Simulation summary

Task: estimate the HSE06 ΔSCF on r2SCAN+rVV10 geometries result for a C atom (bonded to H, 2 C and Mg; one of 6 alike) of intact adsorbed MgCp2 on amorphous SiO2 with 4.1 OH per nm² (coverage 0.69 per nm²) (remark: its lab check passed, but had no case like this; one small patch, and a learned potential made the glass; the surface is metastable, as it has a lower form; partly dissociated, with a bond stretched by over 18%).
Answer: C 1s binding energy (referenced to the vacuum level of the adsorbate-free surface, calibrated to one measured line) 288.85 eV

Task: estimate the r2SCAN ΔSCF on r2SCAN+rVV10 geometries result for a surface Zn atom (bonded to 4 O; 3.5 Å below the adsorbate-free surface's top heavy atom; one of 2 alike) beside reacted AlEt3 (split into C4H10Al (on O) and C2H5 (on Ga)) on a-InGaZnO4 with OH coverage of 6.9 nm⁻² (coverage 0.86 per nm²) (remark: its lab check passed, but had no case like this; one small patch, and a learned potential made the glass; the surface is metastable, as it has a lower form; other products may be lower).
Answer: Zn 2p3/2 chemical shift referenced to the substrate's own Zn 2p3/2 line 0.23 eV, Zn 2p3/2 core-level shift excluding final-state screening, relative to the same line of the substrate 0.16 eV and final-state component of the Zn 2p3/2 CLS (referenced to the substrate line) 0.07 eV